Simulation summary

With SCAN+rVV10, we obtain for Be4OTe3 [No. 215] a BeTe–BeO mixing energy (F-43m endmembers as reference) of 431.2 meV per atom.